Calculated properties

compound & case & functional & remark & shortest bond length Ni-Al [Å] & longest bond length Ni-Al [Å] & shortest bond length Ni-Ni [Å] & longest bond length Ni-Ni [Å] & bond length Ni-C (to the adsorbate) [Å] \\
\hline
bare NiAl(110) & surface Ni atom (bonded to 6 Al and 3 Ni, and to C of the adsorbate; level with the adsorbate-free surface's top heavy atom; one of 2 alike) beside intact adsorbed CF, coverage 1.08 per nm² & r2SCAN+rVV10 & at best metastable, as a reacted form is lower & 2.41 & 2.63 & 2.66 & 2.90 & 1.90 \\